Simulation summary

* intermetallic Mg3Cu2Be (No. 227), (110)-oriented surface: DFT-r2SCAN surface energy σ 1.28 J m-2
* intermetallic MgV10Cu7 (No. 38), (001)-oriented surface: DFT-r2SCAN surface energy σ 1.23 J m-2
* intermetallic Pd20Sn13 (No. 5), (001)-oriented surface: DFT-r2SCAN surface energy σ 1.08 J m-2
* CsNaBa2Hg2Se2S2F2 (No. 12), (150)-oriented surface: r²SCAN+rVV10 surface energy σ 0.40 J m-2